* ZnCdSe4 (P21/c): GGA-PBEsol electron effective mass 0.27 electron masses
* wurtzite BP (P63mc), +4.5% shear strain between [1-100] and [11-20]: mBEEF electron effective mass 0.32 electron masses; vs experiment: unstrained BP (zincblende, F-43m): electron mass 0.67 m_e (300 K)
* InGa₄Al₂P₇ (R3m): GGA-PBEsol (remark: doubtful) electron effective mass 0.39 electron masses
* PbCd4Se2Te3 (I-4m2): r²SCAN electron effective mass 0.21 electron masses